Calculated properties

HSE06 on r2SCAN geometries predicts that an O atom (bonded to 3 In; 2.69 Å from the defect) at interstitial H (charge -1; as H on metal; nearest metals Zn at 1.7 Å, In at 2.2 Å, In at 2.4 Å, Zn at 3.1 Å and In at 3.1 Å) in amorphous In-Zn oxide (In:Zn = 5:1) (remark: such values missed their lab check; a learned potential made the glass; usually not the lowest form at this charge; includes a lasting rearrangement of the glass) has a nuclear quadrupole coupling constant C_Q of ¹⁷O of 5.76 MHz.
DFT-PBEsol predicts that rutile-type TiO<sub>2</sub> with 1 Be and 1 W substituted on the Ti sublattice per 16-formula-unit cell (lowest arrangement found, stress-free, space group P1, the ideal rutile cell's axes a ≤ b, single domain at 0 K and fixed strain) (remark: the same calculation in r2SCAN+rVV10 missed its lab check; the rutile cell is partly reconstructed; the rutile cell can't hold a distortion that may lower it; the cell is polar, so this may be a frozen ferroelectric's response; undoped rutile TiO2 comes out much too soft) has a lowest principal value of the static dielectric constant κ of 109, a second-largest principal static dielectric constant of 138 and a static dielectric constant κ along the highest-permittivity principal axis of 250.